Computed values

Fm-3m NaF(100) on P63mc CdSe(10-10), fit 2 was studied in r²SCAN+rVV10 with HSE06 band edges, where its barrier height for holes going from NaF to CdSe equals -3.75 eV and its barrier height for electrons going from CdSe to NaF equals 3.63 eV. Within r2SCAN, a (10-11)-oriented surface of hexagonal tantalum nickel boride Ta12Ni11B10 [P-6m2] (spin-restricted) is found to have an E_surf of 2.5 J m⁻². I4/mmm Ca4As2O(001) on F-43m AlSb(110) was studied in r²SCAN+rVV10, where its separation work equals 0.486 J m⁻², its shortest distance across the interface equals 2.70 angstrom and its interface dipole equals -1.58 eV. a tetragonal HfSiS(001)/cubic BaS(100) stack was studied in r²SCAN+rVV10 with HSE06 band edges (remark: this method failed a lab check: a barrier's change between two metals on one substrate), where its electron Schottky barrier equals 2.32 eV and its hole Schottky barrier equals 0.744 eV.